[LAK on r2SCAN geometries] In-Ga-Zn oxide (amorphous, 5:1:3 metal atomic ratio), O atom (bonded to 1 Ga and 2 Zn; 3.67 Å from the defect) at an O vacancy (charge 0; the missing O was bonded to 2 In and 2 Zn; nearest metals Zn at 1.7 Å, Zn at 1.8 Å, In at 2.4 Å, In at 2.7 Å and Zn at 2.7 Å) (remark: such values missed their lab check; a learned potential made the glass): ¹⁷O quadrupolar coupling constant C_Q = 4.05 MHz
[r2SCAN+rVV10] amorphous Si3N4 with 4.3 NH2 and 4.3 NH per nm², bis(cyclopentadienyl)cobalt adsorbed, 1.16 nm² cell (remark: one patch of a glass that a learned potential made; the slab has a lower form): shortest H_mol···H_surf contact = 2.15 Å, sum of the Bader net atomic charges over the adsorbed molecule = -0.01 e
[optB88-vdW//rev-vdW-DF2] adsorbed CH2CCHCCH on Mo(110) (remark: the same calculation in rev-vdW-DF2 missed its lab check on binding energies): free energy of adsorption with harmonic vibrational contributions at 200 °C and 10 Pa = -4.19 eV, free energy of adsorption with harmonic vibrational contributions at 300 °C and 10 Pa = -3.87 eV, free energy of adsorption with harmonic vibrational contributions at 400 °C and 10 Pa = -3.54 eV
[r²SCAN] tantalum silicide TaSi2 (P6222, no. 180), substitutional Ni on the Si site: relaxation volume V_rel calculated with a supercell of 243 lattice sites = 0.1 Å3, shortest defect–Si distance = 2.44 Å, Bader charge on the Ni point-defect atom = -0.45 e
[ωB97M-V//r2SCAN+rVV10] pristine wurtzite ZnO(10-10), reaction MoO2Cl2 → MoO2Cl* + Cl* (dissociative adsorption), 1.34 nm² surface cell (remark: r2SCAN+rVV10 missed its lab check on barriers; a lower path may exist): activation barrier relative to the adsorbed state = 0.24 eV, apparent barrier referenced to separated reactants = -2.30 eV, reverse reaction barrier = 0.90 eV
[r²SCAN] m-HfO2, substitutional As on the O site, O site with 3 Hf ligands, mean bond length 2.08 Å, net spin moment 0 μB when the charge is +1 and 1 μB when it is 0 (remark: it has rearranged away from the named sites; a lower electronic state was found; one charge is never the lowest (negative U); such barriers missed their lab check, and real ones can be far lower): E_b (Marcus), electron capture, q = +1 = 0.01 eV
[rev-vdW-DF2//r2SCAN+rVV10] MgCp2 adsorbed on α-cristobalite SiO2(101) with 4.9 Si-CH3 per nm², molecular adsorbate, areal density 0.61 nm⁻² (remark: not checked against measurements): ΔE_ads (negative means binding) = -0.43 eV
[ωB97M-V without VV10//ωB97X-D3(BJ)] gaseous Y(MeCp)3, name: tris(methylcyclopentadienyl)yttrium: permanent dipole moment (PDM) = 0.75 D